Simulation summary

Compound  Space group  Method  Bethe–Salpeter N 1s photoabsorption cross section at the lowest-energy peak [Mb]
ZnN$_2$H$_4$Te  P2$_1$  the Bethe-Salpeter equation for an X-ray absorption spectrum (on r²SCAN's bands)  3.97